Relaxed structures from a DFT study of Ti on Si's site near the interface of pseudomorphic Si0.75Ge0.25 on Si(001)

They can include metastable forms and reference structures, such as a clean host or a free molecule. Learned potentials proposed many of the starting structures, and made any amorphous part.

A periodic cell (Ge30Si209Ti, charge +1, net moment 1 μB), relaxed in r2SCAN:
240
Lattice="12.174 0 0 0 12.174 0 0 0 32.9198" pbc="T T T"
Si 7.92 0.602 0.69
Si 11.569 1.856 0.694
Si 3.045 3.035 0.714
Si 6.686 4.289 0.693
Ge 10.35 5.477 0.715
Si 1.836 6.687 0.711
Si 5.475 7.927 0.709
Ge 9.127 9.136 0.715
Ge 0.635 10.311 0.692
Si 4.275 11.567 0.716
Ge 0.016 0.03 2.087
Si 3.664 1.219 2.081
Ge 7.313 2.448 2.084
Si 10.973 3.639 2.106
Si 2.412 4.855 2.064
Si 6.109 6.112 2.058
Si 9.753 7.312 2.118
Si 1.234 8.484 2.107
Si 4.859 9.742 2.087
Si 8.475 10.982 2.087
Ge 4.256 5.497 3.441
Si 7.918 6.712 3.438
Si 1.871 0.609 3.464
Si 5.476 1.799 3.461
Si 9.169 3.032 3.473
Si 0.611 4.276 3.46
Si 11.586 7.893 3.472
Si 3.046 9.135 3.465
Si 6.675 10.355 3.457
Ge 10.313 11.568 3.492
Si 6.092 0.005 4.837
Si 3.615 7.322 4.842
Si 7.295 8.522 4.788
Si 10.974 9.709 4.822
Si 2.468 10.974 4.821
Si 9.727 1.248 4.886
Ge 1.218 2.435 4.864
Ge 4.874 3.629 4.877
Ge 8.536 4.881 4.852
Si 0.009 6.08 4.855
Si 7.897 0.644 6.213
Si 10.389 5.465 6.246
Si 1.829 6.682 6.224
Ge 5.487 7.884 6.203
Ge 9.138 9.084 6.194
Ge 0.623 10.36 6.213
Si 4.266 11.613 6.196
Si 11.546 1.82 6.259
Si 3.037 3.046 6.281
Si 6.715 4.253 6.26
Si -0.001 0.018 7.63
Si 3.66 1.222 7.615
Si 7.311 2.439 7.616
Si 10.971 3.648 7.624
Si 2.433 4.877 7.621
Si 6.086 6.056 7.623
Si 9.719 7.254 7.606
Si 1.211 8.5 7.58
Ge 4.885 9.788 7.596
Ge 8.547 10.985 7.604
Si 1.835 0.61 8.971
Si 5.484 1.851 8.973
Si 9.147 3.021 8.978
Si 0.619 4.263 8.995
Si 4.269 5.443 8.982
Si 7.913 6.649 8.971
Ge 11.55 7.921 8.986
Ge 3.015 9.14 8.997
Si 6.721 10.367 8.986
Si 10.383 11.572 9.022
Si 1.245 2.429 10.332
Si 8.514 4.833 10.33
Ge 6.119 0.028 10.375
Si 9.736 1.212 10.367
Si 4.872 3.643 10.371
Si 0.013 6.086 10.363
Ge 3.666 7.268 10.402
Ge 7.328 8.523 10.355
Si 10.957 9.76 10.41
Si 2.383 10.982 10.373
Ge 11.596 1.796 11.745
Si 3.039 3.02 11.72
Si 6.721 4.235 11.715
Ge 10.328 5.507 11.737
Si 7.957 0.623 11.787
Si 1.794 6.686 11.761
Si 5.519 7.889 11.769
Si 9.146 9.157 11.78
Si 0.616 10.34 11.771
Ge 4.229 11.572 11.764
Si 2.35 4.822 13.047
Si 3.608 1.238 13.146
Si 7.321 2.45 13.125
Si 6.213 6.082 13.065
Si 9.723 7.343 13.148
Si 1.253 8.527 13.128
Ge 10.941 3.653 13.181
Ge 4.891 9.709 13.184
Si 8.536 10.969 13.155
Si 0.012 12.137 13.164
Si 1.827 0.586 14.522
Ge 5.482 1.81 14.521
Si 9.086 3.064 14.543
Si 0.635 4.256 14.525
Ti 4.265 5.486 14.521
Si 7.939 6.704 14.536
Ge 11.576 7.953 14.516
Si 10.36 11.555 14.522
Si 3.027 9.128 14.557
Si 6.744 10.349 14.554
Ge 9.722 1.22 15.916
Ge 1.231 2.426 15.925
Si 8.518 4.883 15.916
Ge 0.024 6.079 15.934
Si 7.321 8.52 15.912
Si 10.952 9.774 15.93
Si 2.432 10.962 15.905
Si 6.093 12.141 15.926
Si 4.906 3.591 16.019
Si 3.633 7.396 16.015
Si 7.887 0.597 17.311
Si 11.563 1.829 17.32
Si 3.066 3.031 17.339
Si 6.728 4.266 17.317
Si 10.333 5.466 17.299
Si 1.843 6.712 17.348
Si 5.508 7.943 17.308
Si 9.137 9.131 17.286
Si 0.614 10.359 17.284
Si 4.258 11.557 17.28
Si 0.004 0 18.663
Si 3.656 1.197 18.674
Si 7.322 2.437 18.674
Si 10.956 3.656 18.669
Si 2.449 4.871 18.677
Si 6.094 6.099 18.659
Si 9.742 7.307 18.652
Si 1.206 8.542 18.674
Si 4.884 9.757 18.67
Si 8.52 10.951 18.661
Si 1.829 0.601 20.03
Si 5.487 1.829 20.023
Si 9.144 3.038 20.037
Si 0.615 4.265 20.024
Si 4.276 5.485 20.027
Si 7.92 6.703 20.019
Si 11.56 7.919 20.026
Si 3.051 9.137 20.02
Si 6.704 10.359 20.035
Si 10.351 11.563 20.019
Si 6.098 0.011 21.39
Si 9.75 1.213 21.389
Si 1.222 2.437 21.381
Si 4.877 3.656 21.383
Si 8.526 4.875 21.38
Si 0.003 6.093 21.381
Si 3.656 7.312 21.381
Si 7.307 8.526 21.385
Si 10.952 9.743 21.387
Si 2.439 10.955 21.39
Si 7.924 0.613 22.75
Si 11.576 1.826 22.745
Si 3.05 3.049 22.739
Si 6.705 4.264 22.742
Si 10.354 5.482 22.74
Si 1.831 6.701 22.74
Si 5.483 7.917 22.742
Si 9.131 9.135 22.748
Si 0.611 10.347 22.744
Si 4.269 11.571 22.743
Si 0.006 0.002 24.105
Si 3.656 1.224 24.1
Si 7.312 2.441 24.104
Si 10.961 3.656 24.1
Si 2.438 4.875 24.098
Si 6.09 6.091 24.1
Si 9.743 7.307 24.102
Si 1.219 8.524 24.103
Si 4.875 9.745 24.101
Si 8.525 10.961 24.108
Si 1.833 0.614 25.461
Si 5.485 1.83 25.458
Si 9.139 3.047 25.463
Si 0.615 4.266 25.459
Si 4.266 5.482 25.457
Si 7.919 6.697 25.46
Si 11.569 7.915 25.462
Si 3.049 9.136 25.458
Si 6.7 10.351 25.463
Si 10.355 11.57 25.464
Si 6.088 0.005 26.82
Si 9.744 1.223 26.824
Si 1.222 2.442 26.82
Si 4.873 3.656 26.816
Si 8.524 4.872 26.821
Si 0.002 6.091 26.822
Si 3.655 7.31 26.814
Si 7.31 8.525 26.819
Si 10.961 9.744 26.822
Si 2.44 10.963 26.819
Si 7.915 0.612 28.178
Si 11.573 1.834 28.181
Si 3.051 3.049 28.177
Si 6.698 4.261 28.179
Si 10.351 5.479 28.18
Si 1.833 6.702 28.176
Si 5.484 7.913 28.172
Si 9.136 9.136 28.179
Si 0.617 10.353 28.177
Si 4.265 11.571 28.18
Si 0.009 0.007 29.536
Si 3.655 1.226 29.541
Si 7.302 2.437 29.54
Si 10.96 3.658 29.546
Si 2.441 4.878 29.535
Si 6.082 6.089 29.534
Si 9.738 7.306 29.534
Si 1.225 8.53 29.536
Si 4.876 9.74 29.53
Si 8.524 10.964 29.539
Si 1.834 0.614 30.9
Si 5.48 1.831 30.907
Si 9.13 3.043 30.898
Si 0.622 4.268 30.896
Si 4.262 5.483 30.903
Si 7.909 6.7 30.889
Si 11.571 7.912 30.884
Si 3.059 9.129 30.894
Si 6.697 10.352 30.893
Si 10.357 11.576 30.891
Si 8.498 4.871 32.243
Si 0.023 6.102 32.249
Si 7.278 8.519 32.246
Si 10.956 9.741 32.226
Si 2.476 10.965 32.244
Si 6.089 0.001 32.262
Si 9.745 1.223 32.264
Si 1.224 2.443 32.26
Si 4.861 3.659 32.268
Si 3.653 7.308 32.27

A periodic cell (Ge30Si209Ti, charge +2), relaxed in r2SCAN:
240
Lattice="12.174 0 0 0 12.174 0 0 0 32.9198" pbc="T T T"
Si 7.917 0.594 0.688
Si 11.564 1.849 0.693
Si 3.039 3.026 0.711
Si 6.681 4.28 0.69
Ge 10.344 5.469 0.713
Si 1.83 6.68 0.708
Si 5.471 7.921 0.705
Ge 9.122 9.129 0.712
Ge 0.63 10.305 0.69
Si 4.271 11.56 0.715
Ge 0.016 0.02 2.085
Si 3.662 1.208 2.08
Ge 7.31 2.436 2.083
Si 10.968 3.627 2.105
Si 2.408 4.844 2.059
Si 6.107 6.102 2.053
Si 9.751 7.302 2.116
Si 1.232 8.475 2.105
Si 4.86 9.732 2.085
Si 8.476 10.971 2.086
Ge 4.251 5.486 3.434
Si 7.913 6.699 3.434
Si 1.867 0.599 3.465
Si 5.472 1.786 3.461
Si 9.162 3.018 3.475
Si 0.605 4.265 3.456
Si 11.583 7.884 3.47
Si 3.043 9.125 3.462
Si 6.675 10.343 3.458
Ge 10.312 11.559 3.493
Ge 8.531 4.867 4.849
Si 0.007 6.067 4.849
Si 3.614 7.307 4.834
Si 7.299 8.505 4.786
Si 10.979 9.697 4.823
Si 2.469 10.961 4.821
Si 6.092 12.162 4.84
Si 9.723 1.231 4.89
Ge 1.215 2.424 4.863
Ge 4.872 3.616 4.87
Si 7.891 0.625 6.222
Si 10.386 5.448 6.242
Si 1.827 6.666 6.218
Ge 5.484 7.866 6.196
Ge 9.141 9.068 6.195
Ge 0.625 10.351 6.218
Si 4.262 11.6 6.199
Si 11.542 1.809 6.26
Si 3.036 3.034 6.277
Si 6.709 4.234 6.259
Si -0.001 0.008 7.631
Si 3.66 1.209 7.614
Si 7.308 2.422 7.619
Si 10.961 3.633 7.625
Si 2.434 4.864 7.616
Si 6.083 6.039 7.617
Si 9.731 7.234 7.606
Si 1.213 8.476 7.578
Ge 4.889 9.763 7.592
Ge 8.551 10.957 7.61
Si 1.831 0.612 8.97
Si 5.478 1.835 8.976
Si 9.138 3.009 8.985
Si 0.622 4.236 8.987
Si 4.271 5.413 8.985
Si 7.915 6.617 8.959
Ge 11.56 7.906 8.997
Ge 3.005 9.143 8.996
Si 6.707 10.35 8.991
Si 10.383 11.558 9.023
Si 1.244 2.421 10.345
Si 8.508 4.821 10.338
Ge 7.381 8.499 10.339
Ge 6.126 0.011 10.377
Si 9.735 1.196 10.364
Si 4.875 3.621 10.382
Si 12.168 6.037 10.357
Ge 3.671 7.249 10.398
Si 10.961 9.743 10.41
Si 2.373 10.978 10.365
Ge 11.591 1.778 11.742
Si 3.037 3.024 11.73
Si 6.705 4.25 11.73
Ge 10.317 5.489 11.748
Ge 4.214 11.569 11.746
Si 7.954 0.621 11.784
Si 1.779 6.622 11.779
Si 5.565 7.857 11.772
Si 9.154 9.154 11.796
Si 0.618 10.329 11.768
Si 3.602 1.224 13.145
Si 7.333 2.455 13.117
Si 9.714 7.327 13.144
Si 1.24 8.504 13.138
Ge 10.952 3.635 13.176
Si 2.484 4.762 13.2
Si 6.126 5.976 13.209
Ge 4.896 9.71 13.183
Si 8.531 10.972 13.154
Si 0.006 12.117 13.167
Ti 3.802 6.854 13.485
Si 1.821 0.565 14.515
Ge 5.458 1.887 14.493
Si 9.086 3.075 14.541
Si 0.633 4.247 14.521
Si 7.917 6.721 14.53
Ge 11.558 7.932 14.531
Si 10.349 11.554 14.525
Si 3.02 9.115 14.601
Si 6.736 10.377 14.561
Si 6.075 0.014 15.924
Ge 9.715 1.226 15.91
Ge 1.213 2.407 15.92
Si 4.872 3.691 15.945
Si 8.526 4.902 15.904
Ge 0.026 6.06 15.94
Si 7.311 8.534 15.916
Si 10.942 9.771 15.927
Si 2.419 10.962 15.945
Si 3.698 7.177 15.973
Si 7.873 0.616 17.3
Si 11.542 1.835 17.321
Si 3.045 3.107 17.28
Si 6.69 4.338 17.263
Si 10.326 5.478 17.303
Si 1.846 6.718 17.328
Si 5.484 7.946 17.283
Si 9.126 9.141 17.285
Si 0.589 10.354 17.295
Si 4.259 11.577 17.278
Si 3.664 1.242 18.634
Si 7.277 2.459 18.633
Si 12.167 0.011 18.659
Si 10.943 3.665 18.665
Si 2.43 4.891 18.685
Si 6.084 6.126 18.666
Si 9.737 7.318 18.651
Si 1.213 8.543 18.667
Si 4.867 9.758 18.657
Si 8.509 10.963 18.653
Si 1.822 0.64 19.999
Si 5.471 1.854 20.01
Si 9.108 3.065 20.007
Si 0.593 4.279 20.025
Si 4.263 5.5 20.025
Si 7.914 6.72 20.02
Si 11.557 7.927 20.016
Si 3.04 9.154 20.016
Si 6.69 10.365 20.018
Si 10.336 11.576 20.012
Si 6.084 0.02 21.373
Si 9.723 1.23 21.367
Si 1.21 2.452 21.376
Si 4.864 3.671 21.382
Si 8.512 4.886 21.377
Si 12.166 6.106 21.381
Si 3.648 7.326 21.38
Si 7.299 8.54 21.382
Si 10.947 9.754 21.376
Si 2.438 10.985 21.367
Si 7.907 0.623 22.736
Si 11.552 1.842 22.728
Si 3.035 3.061 22.736
Si 6.692 4.274 22.74
Si 10.341 5.492 22.736
Si 1.82 6.714 22.736
Si 5.474 7.929 22.739
Si 9.125 9.146 22.74
Si 0.604 10.371 22.725
Si 4.258 11.587 22.733
Si 12.164 0.016 24.091
Si 3.646 1.234 24.095
Si 7.301 2.447 24.098
Si 10.951 3.665 24.095
Si 2.429 4.886 24.096
Si 6.082 6.1 24.098
Si 9.733 7.317 24.097
Si 1.214 8.543 24.09
Si 4.866 9.757 24.094
Si 8.516 10.971 24.099
Si 1.819 0.623 25.451
Si 5.473 1.836 25.454
Si 9.127 3.052 25.456
Si 0.604 4.273 25.454
Si 4.256 5.489 25.454
Si 7.91 6.705 25.457
Si 11.562 7.927 25.451
Si 3.039 9.146 25.451
Si 6.69 10.359 25.456
Si 10.343 11.578 25.457
Si 6.08 0.009 26.815
Si 9.736 1.228 26.82
Si 1.214 2.447 26.815
Si 4.866 3.661 26.813
Si 8.517 4.875 26.816
Si 12.17 6.099 26.813
Si 3.647 7.317 26.809
Si 7.302 8.531 26.814
Si 10.953 9.749 26.815
Si 2.429 10.97 26.811
Si 7.907 0.614 28.174
Si 11.565 1.836 28.177
Si 3.043 3.051 28.173
Si 6.69 4.263 28.175
Si 10.344 5.482 28.172
Si 1.825 6.705 28.171
Si 5.475 7.916 28.168
Si 9.127 9.138 28.174
Si 0.608 10.355 28.172
Si 4.255 11.573 28.175
Si 0.003 0.006 29.532
Si 3.65 1.226 29.537
Si 7.297 2.436 29.537
Si 10.955 3.659 29.541
Si 2.435 4.878 29.53
Si 6.077 6.088 29.53
Si 9.732 7.306 29.529
Si 1.218 8.529 29.532
Si 4.869 9.74 29.525
Si 8.519 10.964 29.535
Si 1.827 0.61 30.897
Si 5.474 1.827 30.904
Si 9.124 3.04 30.894
Si 0.615 4.266 30.893
Si 4.255 5.48 30.9
Si 7.902 6.696 30.886
Si 11.563 7.908 30.88
Si 3.052 9.126 30.891
Si 6.69 10.35 30.89
Si 10.351 11.574 30.888
Si 8.494 4.865 32.24
Si 0.018 6.096 32.247
Si 7.275 8.514 32.243
Si 10.953 9.735 32.222
Si 2.473 10.96 32.242
Si 9.742 1.218 32.261
Si 1.219 2.437 32.257
Si 4.856 3.652 32.265
Si 3.649 7.303 32.267
Si 6.087 12.169 32.26

A periodic cell (Ge30Si209Ti, charge +2), relaxed in r2SCAN:
240
Lattice="12.174 0 0 0 12.174 0 0 0 32.9198" pbc="T T T"
Si 7.91 0.596 0.688
Si 11.559 1.851 0.694
Si 3.034 3.029 0.712
Si 6.676 4.283 0.69
Ge 10.339 5.471 0.715
Si 1.825 6.682 0.71
Si 5.466 7.923 0.707
Ge 9.118 9.132 0.713
Ge 0.625 10.306 0.692
Si 4.265 11.563 0.715
Ge 0.006 0.021 2.086
Si 3.652 1.211 2.081
Ge 7.303 2.439 2.082
Si 10.96 3.627 2.107
Si 2.4 4.846 2.062
Si 6.1 6.104 2.054
Si 9.745 7.305 2.116
Si 1.224 8.477 2.107
Si 4.851 9.735 2.085
Si 8.467 10.974 2.085
Ge 4.242 5.493 3.435
Si 7.905 6.706 3.434
Si 1.855 0.606 3.466
Si 5.463 1.793 3.46
Si 9.153 3.022 3.476
Si 0.594 4.27 3.459
Si 11.572 7.89 3.473
Si 3.033 9.132 3.463
Si 6.664 10.35 3.458
Ge 10.298 11.564 3.494
Ge 8.523 4.873 4.847
Si 3.602 7.314 4.835
Si 7.286 8.512 4.784
Si 10.964 9.705 4.824
Si 2.456 10.968 4.821
Si 6.079 12.17 4.837
Si 9.709 1.234 4.894
Ge 1.199 2.429 4.866
Ge 4.859 3.622 4.87
Si 12.168 6.073 4.853
Si 7.874 0.63 6.225
Si 10.369 5.46 6.247
Si 1.811 6.679 6.219
Ge 5.469 7.88 6.197
Ge 9.121 9.075 6.197
Ge 0.607 10.362 6.216
Si 4.25 11.609 6.196
Si 11.523 1.818 6.266
Si 3.021 3.044 6.276
Si 6.698 4.247 6.254
Si 12.161 0.018 7.636
Si 3.645 1.218 7.611
Si 7.29 2.434 7.614
Si 10.946 3.647 7.632
Si 2.418 4.872 7.613
Si 6.067 6.047 7.612
Si 9.711 7.247 7.612
Si 1.196 8.495 7.573
Ge 4.868 9.777 7.59
Ge 8.525 10.959 7.616
Si 1.823 0.62 8.977
Si 5.466 1.843 8.971
Si 9.113 3.021 8.991
Si 0.602 4.261 8.99
Si 4.25 5.441 8.977
Si 7.882 6.643 8.972
Ge 11.538 7.916 8.994
Ge 2.989 9.146 8.989
Si 6.685 10.345 9.003
Si 10.363 11.563 9.018
Si 1.251 2.448 10.338
Si 8.476 4.843 10.344
Ge 6.107 0.021 10.372
Si 9.719 1.203 10.358
Si 4.848 3.637 10.362
Si 0.017 6.077 10.363
Ge 3.632 7.262 10.385
Ge 7.305 8.487 10.381
Si 10.941 9.753 10.409
Si 2.366 10.983 10.367
Ge 11.598 1.773 11.717
Si 3.032 3.052 11.748
Ge 10.305 5.524 11.716
Si 7.946 0.618 11.78
Si 6.658 4.229 11.757
Si 1.786 6.669 11.785
Si 5.437 7.872 11.812
Si 9.117 9.155 11.785
Si 0.598 10.339 11.766
Ge 4.21 11.581 11.755
Si 3.622 1.25 13.136
Si 7.33 2.439 13.125
Ge 10.91 3.637 13.111
Si 2.549 4.902 13.11
Si 6.162 6.079 13.092
Si 9.667 7.326 13.137
Si 1.232 8.523 13.115
Ge 4.864 9.727 13.19
Si 8.523 10.971 13.154
Si 0.009 12.133 13.16
Si 1.841 0.578 14.499
Ge 5.483 1.829 14.528
Si 9.095 3.067 14.546
Si 0.612 4.252 14.452
Ge 11.538 7.956 14.5
Si 6.727 10.36 14.549
Si 10.354 11.554 14.513
Si 7.869 6.691 14.57
Si 3.003 9.112 14.56
Ti 2.828 5.006 15.608
Si 4.963 3.747 15.85
Ge 9.734 1.218 15.908
Ge 1.236 2.417 15.906
Si 8.526 4.878 15.918
Ge 0.009 6.084 15.918
Si 3.739 7.309 15.858
Si 7.308 8.539 15.916
Si 10.941 9.775 15.926
Si 2.436 10.958 15.899
Si 6.103 12.157 15.922
Si 7.896 0.6 17.308
Si 11.562 1.843 17.322
Si 3.129 3.022 17.318
Si 6.717 4.271 17.305
Si 10.334 5.461 17.313
Si 1.867 6.762 17.333
Si 5.489 7.933 17.289
Si 9.133 9.136 17.284
Si 0.609 10.376 17.262
Si 4.27 11.551 17.259
Si 6.107 6.106 18.646
Si 9.75 7.315 18.645
Si 0.012 0.007 18.655
Si 3.697 1.178 18.67
Si 7.321 2.438 18.656
Si 10.953 3.655 18.675
Si 2.465 4.878 18.664
Si 1.22 8.588 18.674
Si 4.886 9.752 18.654
Si 8.525 10.954 18.657
Si 1.835 0.62 20.011
Si 5.505 1.838 20.026
Si 9.132 3.042 20.032
Si 0.615 4.268 20.01
Si 4.293 5.492 20.018
Si 7.927 6.705 20.014
Si 11.571 7.915 20.012
Si 3.07 9.144 20.019
Si 6.707 10.354 20.022
Si 10.353 11.571 20.011
Si 6.1 0.003 21.383
Si 9.749 1.216 21.382
Si 1.233 2.444 21.373
Si 4.879 3.659 21.381
Si 8.529 4.878 21.377
Si 0.018 6.097 21.373
Si 3.661 7.312 21.379
Si 7.315 8.527 21.378
Si 10.967 9.749 21.374
Si 2.449 10.968 21.378
Si 7.924 0.611 22.743
Si 11.576 1.833 22.733
Si 3.053 3.052 22.738
Si 6.706 4.267 22.739
Si 10.359 5.482 22.731
Si 1.837 6.703 22.738
Si 5.489 7.917 22.736
Si 9.141 9.135 22.736
Si 0.618 10.356 22.733
Si 4.273 11.573 22.739
Si 0.009 0.007 24.095
Si 3.658 1.224 24.097
Si 7.312 2.438 24.098
Si 10.965 3.657 24.095
Si 2.441 4.875 24.098
Si 6.093 6.091 24.099
Si 9.75 7.308 24.093
Si 1.225 8.529 24.096
Si 4.877 9.743 24.096
Si 8.53 10.959 24.1
Si 1.832 0.614 25.457
Si 5.484 1.829 25.455
Si 9.138 3.046 25.455
Si 0.614 4.266 25.456
Si 4.267 5.481 25.456
Si 7.923 6.697 25.453
Si 11.572 7.918 25.455
Si 3.05 9.136 25.455
Si 6.702 10.348 25.457
Si 10.356 11.571 25.457
Si 6.088 0.001 26.815
Si 9.743 1.221 26.819
Si 1.221 2.44 26.817
Si 4.872 3.653 26.814
Si 8.524 4.869 26.815
Si 0.003 6.091 26.817
Si 3.655 7.307 26.812
Si 7.311 8.521 26.814
Si 10.962 9.743 26.816
Si 2.439 10.961 26.815
Si 7.913 0.609 28.174
Si 11.569 1.831 28.178
Si 3.048 3.046 28.175
Si 6.696 4.259 28.175
Si 10.348 5.476 28.174
Si 1.83 6.699 28.174
Si 5.482 7.91 28.169
Si 9.134 9.134 28.175
Si 0.614 10.35 28.174
Si 4.262 11.567 28.177
Si 0.005 0.002 29.533
Si 3.652 1.22 29.538
Si 7.299 2.431 29.537
Si 10.956 3.654 29.542
Si 2.437 4.873 29.533
Si 6.079 6.083 29.532
Si 9.734 7.301 29.53
Si 1.221 8.524 29.534
Si 4.873 9.735 29.527
Si 8.521 10.959 29.536
Si 1.827 0.609 30.897
Si 5.473 1.826 30.904
Si 9.124 3.039 30.895
Si 0.615 4.263 30.895
Si 4.256 5.479 30.901
Si 7.902 6.695 30.887
Si 11.563 7.906 30.882
Si 3.053 9.124 30.892
Si 6.691 10.348 30.891
Si 10.351 11.572 30.889
Si 8.492 4.864 32.24
Si 0.015 6.094 32.249
Si 7.273 8.513 32.244
Si 10.951 9.733 32.223
Si 2.47 10.958 32.243
Si 9.739 1.216 32.261
Si 1.216 2.435 32.258
Si 4.853 3.651 32.266
Si 3.647 7.302 32.268
Si 6.083 12.169 32.26
